- Si (#227), fully relaxed (111)[11-2] shear deformation: r2SCAN interatomic distance of the Si-Si neighbours stretched most by the load at 38.5% strain in shear 2.424 Å, interatomic distance of the Si-Si neighbours stretched most by the load at 42% strain in shear 2.430 Å, interatomic distance of the Si-Si neighbours stretched most by the load at 45.5% strain in shear 2.437 Å